Simulation summary

triclinic C<sub>19</sub>H<sub>24</sub>N<sub>4</sub>O<sub>3</sub> in P1 | r²SCAN+rVV10 | heat of formation -0.20 eV atom⁻¹